[HSE06 hybrid DFT] HfZrO4 (hafnium zirconate) (Pc), C-for-O substitution adjacent to a Sc-for-Hf substitution, polar orthorhombic phase, Hf and Zr in alternate (001) planes, charge 0, spin 1/2, on the O site with 2 Hf and 1 Zr at a mean 2.11 Å, about C1 symmetry, nucleus: Sc with 6 O at 2.03 to 2.28 Å and 1 C at 2.26 Å, part of the defect, 2.26 Å from the atom with the most spin (remark: transition-metal guests' couplings missed their lab check; this charge is never the stable one): A(⁴⁵Sc) principal value of smallest magnitude = -2.56 MHz, middle-magnitude principal ⁴⁵Sc HFCC = -10.6 MHz, largest-magnitude principal ⁴⁵Sc HFCC = -12.6 MHz, core contribution to the ⁴⁵Sc Fermi contact term = -1.03 MHz
[HSE06 hybrid DFT] monoclinic hafnium(IV) oxide, Sc-for-Hf substitution adjacent to a Zr-for-Hf substitution, charge +1, spin 1, about C1 symmetry, nucleus: Sc with 7 O at 2.11 to 2.21 Å, part of the defect, 2.16 Å from the atom with the most spin (remark: transition-metal guests' couplings missed their lab check): A(⁴⁵Sc) principal value of smallest magnitude = -11.0 MHz, middle-magnitude principal ⁴⁵Sc HFCC = -12.1 MHz, largest-magnitude principal ⁴⁵Sc HFCC = -12.8 MHz, core contribution to the ⁴⁵Sc Fermi contact term = 1.14 MHz
[HSE06 hybrid DFT] wurtzite gallium mononitride, Sc-for-Ga substitution adjacent to the N vacancy, charge -1, spin 1, about Cs symmetry, nucleus: Sc with 3 N at 2.11 to 2.13 Å, part of the defect and with the most spin (remark: transition-metal guests' couplings missed their lab check; the ground state is unsure; the orbital term is left out, and may be large): A(⁴⁵Sc) principal value of smallest magnitude = 4.13 MHz, middle-magnitude principal ⁴⁵Sc HFCC = -8.39 MHz, largest-magnitude principal ⁴⁵Sc HFCC = 12.8 MHz, core contribution to the ⁴⁵Sc Fermi contact term = -27.2 MHz
[HSE06 hybrid DFT] 4H-carborundum (P6_3mc), Sc-for-Si substitution adjacent to a Sc-for-Si substitution, 4H polytype, charge -1, spin 1/2, on the quasi-cubic site of Si and the quasi-cubic site of Si, about C1 symmetry, nucleus: Sc with 4 C at 2.09 to 2.14 Å, part of the defect, 2.09 Å from the atom with the most spin (remark: transition-metal guests' couplings missed their lab check): A(⁴⁵Sc) principal value of smallest magnitude = 0.08 MHz, middle-magnitude principal ⁴⁵Sc HFCC = 7.52 MHz, largest-magnitude principal ⁴⁵Sc HFCC = 88.9 MHz, core contribution to the ⁴⁵Sc Fermi contact term = -13.0 MHz